## ordered GaTe0.5Se0.5, 2D sheet, -0.5% biaxial strain in its plane
r2SCAN results
remark: doubtful
valence band maximum below the vacuum level: 5.73 eV

## MoNb2S4Se2, 2D sheet
PW91 results
remark: doubtful
valence band maximum below the vacuum level: 5.89 eV